When Nb4Bi2CaNa2O15 (#36) is calculated with r²SCAN, the volume is 12.8 Å³/atom. We ran anisotropic Eliashberg theory in r²SCAN on rocksalt ScS (#225) (spin-orbit: if heavy) and found that its superconducting temperature by anisotropic Eliashberg theory in r2SCAN, with any correction for spin-orbit coupling is 8.8 K.